{"compound": "Mg3Ni2In2", "space_group": "No. 166", "method": "PBEsol", "formation energy from the elements [eV per atom]": -0.18}
{"compound": "LaAs2", "space_group": "P21/c", "system": "(001) surface, 5.1 Å film", "method": "HSE06", "average nearest-neighbor distance [angstrom]": 2.656, "slab thickness d between the centres of the outermost atoms [angstrom]": 3.343, "smallest interatomic separation [angstrom]": 2.504}
{"compound": "Ba2AgSi", "space_group": "R3m", "system": "(11-20) surface, 9.1 Å film", "method": "LDA", "work function [eV]": 1.87}
{"compound": "La5PSe4", "space_group": "No. 139", "system": "(110) surface plane, 9.0 Å film", "method": "HSE06", "remark": "doubtful: it includes the strain energy of another functional's geometry", "surface energy γ [J m-2]": 0.51}
{"compound": "Sn2PtS6", "space_group": "No. 12", "system": "2D sheet, 1 layer", "method": "rev-vdW-DF2", "cleavage energy [J m-2]": 0.30}
{"compound": "Cs2NiBr5", "space_group": "No. 107", "system": "(100) surface plane, 11.3 Å film", "method": "r2SCAN", "surface energy γ [J m-2]": 0.13}
{"compound": "VHfNbC3", "space_group": "No. 156", "method": "HSE06", "remark": "doubtful: it includes the strain energy of another functional's geometry", "formation energy from the elements [eV per atom]": -0.72}
{"compound": "La3InGa", "space_group": "No. 69", "method": "LAK", "DOS within ~0.4 eV of EF [states/eV per atom]": 0.764}